Calculated properties

r2SCAN gives In$_4$Mg$_4$Sr$_5$ (I4/m) a net moment of 0.00 μB per atom. r2SCAN gives CrV$_2$Ti (Immm) a net moment of 0.00 μB per atom.